Compound & Space group & Case & Theory & Remark & Hf-177 isotropic HFCC [MHz] & ¹⁷⁷Hf anisotropic hyperfine parameter b (A∥ = a + 2b) [MHz] \\
\hline
monoclinic hafnium dioxide & P21/c & In-for-Hf substitution (InHf), charge +1, spin 1, about C1 symmetry, nucleus: Hf with 7 O at 2.07 to 2.19 Å, 3.7 Å from the atom with the most spin & HSE & a lower, rearranged state exists; the isotropic part lacks core polarization & -11.3 & 0.37 \\